Calculated properties

Task: estimate the DFT-PBEsol result for Cd3MgZn2Se5Te in Cm (+1.5% shear strain between [100] and [010]).
Answer: mean electron mass 0.08 m_e

Task: estimate the DFT-r2SCAN result for AuInGeSe4 in I-4.
Answer: mean electron mass 0.11 m_e